Simulation summary

Neutral V_P (site 8 of 10) in Al2In2GaP5 in Pm (40-atom cell, from the pure elements) was studied in GGA-PBE, where its energy of formation equals 2.82 eV.
Within GGA-PBE, NbC in P63/mmc is found to have a DOS within ~0.2 eV of E_F of 0.231 states/eV per atom.